{"compound": "rock-salt lanthanum monoantimonide", "space_group": "Fm3̄m", "expt.": "a = 6.48 Å (NaCl type (B1))", "method": "r2SCAN", "unit cell dimension a [Å]": 6.563}
{"compound": "Zr4AuGe", "space_group": "P4/mcc", "method": "PBEsol", "mean atomic volume [Å³/atom]": 20.0}
{"compound": "metallic rhodium (Rh)", "space_group": "R3̄m", "system": "(0001) slab, 4.4 Å film", "expt.": "Rh (fcc, Fm-3m): work function 4.75 eV (polycrystal)", "method": "PBEsol", "electron work function [eV]": 5.29}
{"compound": "I₆Na₂Tc", "space_group": "R3̄", "system": "isolated sheet, 2 layers", "method": "LDA", "calculated bandgap energy [eV]": 0.00}